Simulation summary

NbN on nitride planes Al·Al·Al·Al·Al·Al on GaN at −1% strain, In in channel plane 4 by PBE (remark: planes in order from the GaN) -> mean height of the potential barrier 1.73 eV, minimum intralayer buckling δ_min of the nitride planes 0.59 Å, depth of the 2DEG in the channel 8.10 Å
Zr on nitride planes Al·Al·Al·Al·Al·Al·Ga·Al·Al·Al·Al·Ga·Ga·Ga on GaN at +0.5% strain, In in channel plane 4 by LDA (remark: planes in order from the GaN) -> mean height of the potential barrier 1.39 eV, minimum intralayer buckling δ_min of the nitride planes 0.53 Å, depth of the 2DEG in the channel 7.24 Å, energy difference between subbands 0.970 eV